Computed values

ordered Zr₀.₅Ti₀.₅Si in Pmc2₁ ([001] axis strained by +1%, remaining dimensions unchanged) was studied in DFT (PBE), where its D(E) averaged from about 0.2 eV below to about 0.2 eV above EF equals 0.298 states/eV per atom. K₂GaBO₄ in F4̄3m (at 2.5 GPa) was studied in r2SCAN meta-GGA (remark: without LO-TO splitting), where its highest phonon wavenumber at q = 0 (without LO–TO splitting) equals 1071 1/cm. the Ta-W-Co compound TaWCo₆ in P6̄m2 (+1.5% (112̄0) biaxial strain) was studied in EAM (force field), where its energy relative to the unstrained structure equals 0.931 meV/atom and its direction-averaged in-plane stress σip (positive for tension) equals 1.746 GPa. Within r2SCAN+D3(BJ), Bi2Te3-type In2Te3 in R-3m (+2.4% biaxial strain in the (0001) plane) is found to have a D(E) averaged from about 0.2 eV below to about 0.2 eV above EF of 0.236 states/eV per atom. ordered Ge₀.₅Si₀.₅O₂ in P2₁/c was studied in TASK, where its calculated direct band gap equals 4.803 eV. Within DFT (PBEsol), lead mercury telluride (Pb₃Hg₂Te₅) in C2/m (+1.2% (100) biaxial strain) is found to have a calculated band gap Eg of 0.0 eV. Within DFT (PBEsol), niobium nitride (NbN) in P6₃mc (at 9 GPa) is found to have a cell parameter a of 3.098 angstrom, a c-axis lattice parameter of 5.938 angstrom, a mass per unit volume of 7.194 g/cm3, an avg. NN distance rNN of 1.946 angstrom, a shortest N–neighbor distance in the first coordination shell of 1.946 angstrom and a longest N bond length in the first coordination shell of 2.060 angstrom. Experimentally, NbN (phase not stated) at ambient pressure has a density of 8.4 g/cm³ (298 K). HgZnS2 in Cm was studied in Stillinger-Weber (force field), where its volume equals 22 Å³ per atom. InGeSbTe₄ in I4̄m2 was studied in PET-OMat-S (machine-learned potential), where its volume equals 32 Å³ per atom. Within DFT (PBEsol), ordered Ga₀.₅In₀.₅N in R3̄m (-3.6% equibiaxial strain in (0001), other strain components zero) is found to have an avg. NN distance rNN of 2.134 angstrom, a shortest In–neighbor distance in the first coordination shell of 2.249 angstrom and a longest In bond length in the first coordination shell of 2.249 angstrom. CuGe3SSe3 in R3m was studied in DFT (PBEsol), where its D(E) averaged from about 0.2 eV below to about 0.2 eV above EF equals 0.446 states/eV per atom. the Lu-Pd compound LuPd₃ in Pm3̄m was studied in PET-MAD-S 1.6 (machine-learned potential), where its bulk modulus B equals 126 GPa.